unsaturated bond on a Si atom bonded to three O atoms, close to the interface of SiO$_2$ on Si$_{0.75}$Ge$_{0.25}$(110) strained to match Si, 4.3 Å into the amorphous SiO2 from interface 2 by TASK (remark: one site in one model; one charge is only metastable; the same calculation in HSE06 missed its lab check) => thermodynamic charge-state transition energy (+1/0) from the valence band top of Si$_{0.75}$Ge$_{0.25}$ -0.27 eV, thermodynamic charge-state transition energy (0/-1) from the valence band top of Si$_{0.75}$Ge$_{0.25}$ 1.83 eV
gas-phase dissociative electron attachment e⁻ + 4-MeC6H4NH2 → C7H8N⁻ (SMILES Cc1ccc([NH])cc1) + H, parent molecule: 4-methylaniline by ωB97M-V//ωB97X-D3(BJ) (remark: not checked against measurements) => thermochemical reaction threshold ΔE(0 K) 2.39 eV
TiCl$_4$ on clean amorphous InGaZnO$_4$, coverage 0.86 per nm², intact by RPBE-D3//r²SCAN+rVV10 (remark: not checked against measurements; one small patch, and a learned potential made the glass) => ΔE$_{ads}$ (negative means binding) -2.28 eV
Ni1 Si1 [Pnma], freestanding [001]-oriented nanowire, 1.07 nm in diameter,, 42 atoms per repeat, as Ni21Si21, 300 K, current along the wire by PBEsol on rescaled r²SCAN geometries (remark: not checked against measurements; partly reconstructed from the ideal cut) => ballistic conductance 3.96 G₀, ballistic conductance per unit cross-sectional area 0.344 ×10¹⁵ S/m², ballistic conductance per unit area relative to bulk 0.672, bulk-normalized conductivity (CRTA, same τ as bulk) 0.211
non-crystalline In–Ga–Zn oxide with [In]:[Ga]:[Zn] = 2:1:2, O atom (bonded to 2 In, 1 Ga and 1 Zn at 1.98 to 2.28 Å), defect-free, quenched sample 4 by LAK on r²SCAN geometries (remark: such values missed their lab check; a learned potential made the glass) => ¹⁷O QCC (C_Q) 3.19 MHz
freestanding anatase (I41/amd) TiO$_2$ (112) slab with 6 cation layers, at -2% biaxial strain, bare by HSE06 on r²SCAN+rVV10 geometries (remark: not checked against measurements; the k-mesh can miss a band edge) => mean electron affinity χ of the two faces, referenced to the bulk conduction band minimum 5.26 eV
O vacancy near the interface of the (001) face of monoclinic HfO$_2$ on amorphous SiO$_2$, 0.2 Å into the monoclinic HfO2 from interface 1, total charge +2, reaction: H in the O vacancy + H on a nearby anion → the vacancy + H2 by HSE06 + transition-state theory with a kT/h prefactor (remark: one path at one site in one model; the bonds that change differ from those named; may include a change elsewhere in the stack; more than one step, with one saddle converged; not checked against measurements) => log₁₀ of the forward reaction rate (s⁻¹) including zero-point energy at 125 °C -17.3, log₁₀ of the forward reaction rate (s⁻¹) including zero-point energy at 400 °C -4.7, log10(k$_{rev}$/s⁻¹) with zero-point energy correction at 125 °C -41.0, log10(k$_{rev}$/s⁻¹) with zero-point energy correction at 400 °C -18.7
monoclinic Hf$_{0.5}$Zr$_{0.5}$O$_2$ (P21/c) alloyed with In and Ta at 3.12% and 3.12% of the metal sites, respectively, stress-free, one quasi-random Hf15Zr15InTaO64 cell by DFT (PBEsol) (remark: not checked against measurements) => one third of the trace of the optical dielectric tensor 5.15